Simulation summary

Crystal & Case & Functional & Remark & Work function with the adsorbate [eV] \\
\hline
bare (110)-oriented tungsten surface & intact adsorbed Mo(C6H6)2, coverage 0.88 per nm² & r2SCAN on r2SCAN+rVV10 geometries & partly dissociated, with a bond stretched by over 18% & 3.31 \\
bare (111)-oriented platinum surface & reacted F2 (split into 2 × F (on Pt)), coverage 0.94 per nm² & r2SCAN on r2SCAN+rVV10 geometries & other products may be lower & 6.55 \\